First-principles data

When a surface Ru atom (bonded to 9 Ru, and to C and W of the adsorbate; level with the adsorbate-free surface's top heavy atom; one of 2 alike) beside reacted W(CO)6 (split into C5O5W (on Ru) and CO (on Ru)) on bare (0001)-oriented ruthenium surface (adsorbed at an areal density of 0.99/nm²) is calculated with r2SCAN ΔSCF on r2SCAN+rVV10 geometries (remark: its lab check passed, but had no case like this; other products may be lower), the core-level Ru 3d5/2 binding energy (from the Fermi level, calibrated to one measured line) is 279.71 eV, the core-level Ru 3d5/2 binding-energy shift (relative to the substrate's own line) is -0.28 eV, the initial-state part of the Ru 3d5/2 shift (relative to the substrate's own line) is -0.35 eV and the final-state (screening) part of the Ru 3d5/2 shift (relative to the substrate's own line) is 0.07 eV.